DFT results

a-InGaZnO4 (cooling rate 270 K/ps), hydroxyl's O at interstitial H (charge +1)
functional: r²SCAN with a full core hole
remark: such values missed their lab check; a learned potential made the glass; some sites include a lasting rearrangement of the glass
displacement of the oxygen K-edge absorption threshold energy from the same atom's defect-free value, maximum over 36 sites: 2.63 eV
O K-edge NEXAFS onset shift scatter (1σ, N = 36 sites): 0.42 eV
shift in the O K-edge absorption threshold from that of the same atom with no defect, average of the 7 sites with bonds to 2 indium and 1 zinc atoms: 1.86 eV
shift in the O K-edge absorption threshold from that of the same atom with no defect, average of the 4 sites with bonds to 1 indium and 1 gallium atoms: 2.06 eV
mean O K-edge threshold shift with respect to the defect-free structure at the same site, 6 sites bonded to 1 In, 1 Ga and 1 Zn: 1.87 eV
shift in the O K-edge absorption threshold from that of the same atom with no defect, average of the 6 sites with bonds to 1 indium and 2 zinc atoms: 1.78 eV